Simulation summary

| compound | system | functional | average anion off-centring along the polar direction, relative to the fluorite sites [Å] | average in-plane normal stress, (σ$_{1}$ + σ$_{2}$)/2, tension positive [GPa] |
|---|---|---|---|---|
| ZrO$_{2}$:Ti (Pca2₁, Ti on 12.5% of cation sites) | (001) thin film under 0% biaxial strain, one quasirandom Zr$_{28}$Ti$_{4}$O$_{64}$ supercell | r2SCAN+rVV10 | 0.263 | -0.2 |